Calculated properties

amorphous InGaZnO4 with a low mass density of 5.24 g cm⁻³, In atom (bonded to 5 O at 2.07 to 2.35 Å), defect-free, quenched sample 3 by LAK on r²SCAN geometries (remark: such values missed their lab check, which had only other elements; a learned potential made the glass) → quadrupole coupling C_Q of ¹¹⁵In -212 MHz
amorphous oxide of In and Zn in the atomic ratio 1:1, In atom (with a share of the trapped electrons; neighbours O at 2.09, 2.12 and 2.34 Å; nearest metal Zn at 2.95 Å; 3.65 Å from the defect) at interstitial H (charge -1; as a hydroxyl; nearest metals Zn at 2.7 Å, In at 2.7 Å, In at 2.8 Å, Zn at 2.8 Å and In at 3.0 Å) by r2SCAN (remark: such values missed their lab check, which had only other elements; a learned potential made the glass; it may ionize in a larger cell; metals trap two of the electrons, and in HSE06 such forms are almost never as stable as charge +1; includes a lasting rearrangement of the glass; the sign means little, as η is near 1) → quadrupole coupling C_Q of ¹¹⁵In -331 MHz, field-gradient asymmetry η 0.99
a-In–Ga–Zn–O with cation ratio In:Ga:Zn = 2:1:3, In atom (bonded to 6 O at 2.08 to 2.32 Å), defect-free, quenched sample 2 by r2SCAN (remark: such values missed their lab check, which had only other elements; a learned potential made the glass) → quadrupole coupling C_Q of ¹¹⁵In 195 MHz, field-gradient asymmetry η 0.06
amorphous In-Ga-Zn oxide (In:Ga:Zn = 5:1:6), In atom (bonded to 5 O; to 6 O without the defect; 3.45 Å from the defect) at an O vacancy holding one H (charge +1; as H on metal; the missing O was bonded to 1 In, 1 Ga and 1 Zn; nearest metals Zn at 1.8 Å, Ga at 2.0 Å, In at 2.7 Å, Zn at 3.3 Å and Zn at 3.4 Å) by HSE06 on r²SCAN geometries (remark: such values missed their lab check, which had only other elements; a learned potential made the glass) → quadrupole coupling C_Q of ¹¹⁵In -222 MHz